Computed values

| formula | space group | system | method | surface energy σ [J m⁻²] |
|---|---|---|---|---|
| CuAlTeO₆ | P4₂nm | (100) surface plane, terminated by 3 O over CuAlTe, pattern: 2 of 2 that end so | r²SCAN | 1.4 |
| Zn₂InPN₄ | Pmn2₁ | (120) surface plane, terminated by Zn over N, In (out of InN), N (out of InN) and ZnPN₂ | r²SCAN | 1.4 |
| CsYbS2 | R-3m | (0001) surface, ending in half a plane of Cs over S | r²SCAN+rVV10 | 0.5 |
| YIr₃Ga₂ | P6/mmm | (10-10) surface plane, terminated by a half-occupied layer of Ir over Ga | r²SCAN | 1.9 |
| Co₄B₆O₁₃ | I-43m | (110) surface plane, terminated by a half-occupied layer of B over 2 O | r²SCAN+U | 1.4 |
| Mg₈ZnGa₂ | C2/m | (100) surface plane, terminated by Mg over Ga, Mg and Mg | r²SCAN | 0.8 |
| BeBr2 | Ibam | (120) surface, ending in Br over Be2Br2 | r²SCAN+rVV10 | 0.1 |
| BaMnP2O7 | P-1 | (01-1) surface, ending in O over O and Ba | r²SCAN+U | 0.6 |